amorphous HfO2 with 6.7 OH per nm², surface Hf atom (bonded to 6 O, and to O of the adsorbate; 3.2 Å below the adsorbate-free surface's top heavy atom; one of 3 alike) beside intact adsorbed Hf(OMe)4, coverage 0.84 per nm² by PBEsol ΔSCF on r2SCAN+rVV10 geometries (remark: its lab check passed, but had no case like this; one small patch, and a learned potential made the glass; less sure for a transition metal in a compound) => core-level Hf 4f7/2 binding-energy shift (relative to the substrate's own line) 0.19 eV